Computed values

LAK + Boltzmann transport with a constant relaxation time gives intermetallic Ba3Ga2Al3 [P63/mmc] (r2SCAN structure) (remark: the same calculation in r2SCAN missed its lab check on Hall coefficients for a constant mean free path; a component's sign depends on the scattering that is assumed) a weak-field ordinary Hall coefficient at 295 K with the magnetic field along the a axis of 5.39 ×10⁻¹⁰ m³/C, a low-field ordinary Hall coefficient RH at 295 K for B ∥ c of -7.27 ×10⁻¹⁰ m³/C and an orientationally averaged weak-field ordinary Hall coefficient at 295 K of 1.17 ×10⁻¹⁰ m³/C.
ωB97M-V//ωB97X-D3(BJ) predicts that the gas-phase dissociative ionization e⁻ + PH2(OH) → PH2 + OH⁺ + 2 e⁻ (remark: not checked against measurements) has a thermochemical onset at 0 K of 16.79 eV.
rev-vdW-DF2 gives the reaction Al(Me-amd)(CH3)2* → Al(CH3)2* + Me-amd* on Ni(111) (Me-amd: N,N'-dimethylacetamidinate) an aluminum-nitrogen distance in the activated complex (bond being broken) of 2.85 angstrom, a magnitude of the imaginary vibrational wavenumber at the saddle point, slab kept rigid of 70 cm^-1, a net QTAIM charge on the adsorbate in the transition state of 0.15 e and a zero-point vibrational energy correction to the forward reaction barrier of -0.04 eV.
r2SCAN-D4//ωB97X-D3(BJ) predicts that the gas-phase ion-pair formation e⁻ + WF5(NHtBu) → WF5⁻ + NHtBu⁺ (rearranged) + e⁻ (remark: not checked against measurements) has a thermochemical onset at 0 K of 6.33 eV.